Simulation summary

PBE+D3(BJ) gives AuHg3O2 (Pmma) a density of states within about 0.4 eV of the Fermi energy of 0.341 states/eV per atom.
r²SCAN gives Cd$_{4}$Sb$_{2}$Se (P$\bar{6}$m2) a volume of 34 Å³ per atom.
revPBE gives AlNi$_{6}$Cr (P4/mmm) a density of states within about 0.2 eV of the Fermi energy of 1.169 states/eV per atom, a spin polarisation near the Fermi level of 62.96 % and a maximum spin magnetic moment on a single atom of 1.689 μ_B.
MACE-MPA-0 (machine-learned potential) gives ZnPbSeTe (R3m) (remark: without LO-TO splitting) a highest Γ-point phonon frequency of 183 1/cm.